{"compound": "reaction RuCp2* → Ru(Cp)* + (Cp)* on Ru(0001) precovered with 10.1 H per nm²", "system": "surface cell area 1.59 nm²", "method": "rev-vdW-DF2", "remark": "the search may have missed a lower arrangement of the layer; DFT didn't follow the whole path", "ruthenium-carbon distance in the activated complex (bond being broken) [angstrom]": 2.20, "transition-state imaginary-mode wavenumber with immobile slab atoms, sign dropped [cm⁻¹]": 45, "Q_ads^TS (Bader, net) [e]": -0.06, "ZPE difference between transition state and initial state [eV]": -0.12}